Simulation summary

At the PBEsol level, a sheet of MoS2 shows an IP of 5.94 eV. At the PBEsol level, trigonal PtSeTe (P3m1) shows a lattice constant a of 3.914 Å, a c-axis length of 4.932 Å, a density of 10.19 g cm⁻³, a mean nearest-neighbour distance of 2.599 Å and a shortest interatomic distance of 2.576 Å. According to PBEsol, a sheet of ordered InBr0.75Cl0.25 (remark: doubtful: the cell and its end members may not have kept one structure) has an alloy formation energy referenced to the corresponding InCl and InBr sheets of 5.154 meV atom⁻¹. According to PBE, trigonal PdAgCuIn (P3m1) has a bulk modulus B of 97 GPa. According to MEAM (force field), tetragonal FeCoNi (I4mm) has a cell volume per atom of 11.3 Å³/atom. At the PBEsol level, a neutral vacancy on the nitrogen sublattice (V_N) (next to 6 Sc) in rhombohedral ordered Sc0.75Al0.25N (R-3m) (relative to the pure elements, supercell of 32 atoms) shows a formation energy E_f of 3.88 eV. At the PBE level, a (010) slab of monoclinic B2NAs (Cm) (8.4-Å-thick slab) shows a mean nearest-neighbour distance of 1.617 Å, a film thickness measured between the outermost atomic centers of 7.773 Å and a shortest interatomic distance of 1.436 Å. At the PBE+D3(BJ) level, a sheet of BiSbSe3 (R3m) (3 layers) (remark: doubtful) shows an IP of 5.24 eV. At the HSE06 level, a sheet of monoclinic ordered Sn0.5Ge0.5S0.25Se0.75 (Pm) (1-layer) shows a calculated smallest direct gap of 1.603 eV. According to HSE06+D3(BJ), the (11-20) surface of InGaAl2P4 (R3m) (3.9 Å film) has a calculated smallest direct gap of 2.913 eV. At the PBE level, monoclinic InGaScAlO6 (Cm) shows a cell volume per atom of 12.2 Å³/atom. At the LDA level, a (11-20) slab of trigonal InGaAlP3 (P3m1) (6.0-Å-thick slab) (remark: doubtful: it includes the strain energy of another functional's geometry) shows a γ_surf of 0.97 J m-2. According to r2SCAN, a neutral Ta interstitial in TaNbC (P3m1) (27-atom cell) has a largest host-atom relaxation distance of 2.098 Å. At the LDA level, neutral antisite mercury on the cadmium sublattice (Hg_Cd) in trigonal ordered Cd0.5Hg0.5Se0.5Te0.5 (P3m1) (36-atom supercell) shows a calculated HOMO-LUMO gap of 0.000 eV. At the HSE06 level, a sheet of monoclinic ordered WS1.5Se0.5 (Cm) (1-layer) shows a calculated E_gap of 2.42 eV. According to PBE, a (100) slab of orthorhombic ordered PdGe0.5Si0.5 (Pmn21) (6.9-Å-thick slab) has a WF of 4.52 eV. According to PBEsol, a (010) slab of orthorhombic MgZn2O3 (Imm2) (9.7-Å-thick slab) has a γ_surf of 1.07 J m-2. According to SevenNet-0 (machine-learned potential), silicon on the germanium site (Si_Ge) (next to 4 Ge) in rhombohedral ordered Sn0.375Ge0.625 (R3) (1 out of 20) has a substitution energy E_sub of 0.17 eV. According to PBE, hexagonal TiPdGe (P-62m) has a DOS within ~0.2 eV of EF of 0.493 states/eV per atom. At the PBEsol+U level, a (001) slab of orthorhombic Ba2CuO3 (Immm) (6.5-Å-thick slab) shows a WF of 1.74 eV. At the PBE+D3(BJ) level, Ga12TeS5Se6 (P31m) shows a harmonic mean of the directional hole effective masses of 0.283 m_0 and an energy of mixing ΔE_mix (reference states: Ga2TeSe and Ga2SSe, both in space group P-6m2) of -1.522 meV atom⁻¹. At the PBE level, a (11-20) slab of rhombohedral TlNaF2 (R-3m) (7.0-Å-thick slab) shows a calculated smallest direct gap of 3.108 eV. At the r2SCAN level, Sn substituting for W (next to 3 Ge and 7 Si) in W2Mo2Ge3Si5 (Amm2) (25% Sn) shows a DOS within ~0.4 eV of EF of 0.335 states/eV per atom. At the optB88-vdW level, orthorhombic Cd3CoSeS3 (Amm2) shows a magnetic moment per atom of 0.38 μB/atom.